First-principles data

crystal	space group	system	theory	remark	result
Mn4AlSnGe	P4mm	-	r²SCAN	the magnetic order is undecided	largest atomic moment 4.07 μB; magnetisation 0.41 T; size of the spin polarisation at Fermi level 4 %; lead of parallel spins over the best other order -46 meV per magnetic atom
KBaLaTi2ReO9	P4mm	-	r2SCAN+U	-	density 6.64 g/cm³; energy above competing phases 19 meV/atom; states at Fermi level 0.08 per eV per atom
Mn2FeAs	Pmmm, No. 47	-	r²SCAN	-	formation energy -0.15 eV per atom
Ni2HfO4	P-4m2, No. 115	-	r2SCAN+U	-	density 7.61 g/cm³; energy above competing phases 54 meV/atom
FeHfZrS5	P2/c, No. 13	-	r2SCAN+rVV10	-	formation energy -1.47 eV per atom
MnIr2Al4	R-3m, No. 166	-	r²SCAN	-	net magnetic moment 0.48 μB per atom
Fe2Nb4O13	C2/m	-	HSE	-	calculated band gap 4.00 eV
Fe3PtN	Pm-3m	-	r²SCAN	-	formation energy -0.22 eV per atom
ZrSnW2N6	P1, No. 1	-	r2SCAN+rVV10	-	formation energy -0.70 eV per atom
Sr2YBiSe5	C2, No. 5	-	r²SCAN	-	volume 30.7 Å³ per atom
SrCuF6	P-1, No. 2	-	r²SCAN	-	bulk modulus 53 GPa
VCr2Cu	Cmme, No. 67	-	r²SCAN	-	largest atomic moment 2.46 μB; magnetisation 0.00 T; size of the spin polarisation at Fermi level 0.00 %
ScHfMnCo3	R3m	(01-15) surface	r2SCAN+rVV10	-	surface energy 2.44 J/m²
Zn2ZrGeN4	Pc, No. 7	-	r²SCAN	-	volume 12.5 Å³ per atom
TiTa3O8	Immm, No. 71	-	r²SCAN	-	density 8.62 g/cm³; energy above competing phases 47 meV/atom; cohesive energy 7.25 eV/atom; states at Fermi level 0.28 per eV per atom
ScZrF7	Cmcm, No. 63	(100) slab	r2SCAN+rVV10	-	surface energy 0.48 J/m²